crystal; symmetry; case; functional; result; measured
MoO4Zn; C2/c, #15; nanosheet, 2 layers; HISS; calculated E_g (direct) 5.063 eV; bulk MoO4Zn (wolframite, P2/c): band gap 3.22 eV
ScAuOSe; P21; -; PBEsol; "unit-cell parameter a 5.431 Å; lattice parameter b 5.423 Å; length of lattice vector c 10.52 Å"; -